Computed values

rhombohedral VFeF6 (R-3), -1% biaxial strain parallel to (0001) by PBEsol -> strain normal to the (0001) plane 0.259 %
monoclinic PdP2 (C2/c) by MGGAC -> theoretical band gap 0.72 eV; vs measured: band gap 0.65 eV
Ni6AgSb (P-6m2) by PBEsol -> net magnetic moment 0.11 μB/atom
Sn4S6TeSe (P3m1) by rVV10 -> formation energy -0.40 eV/atom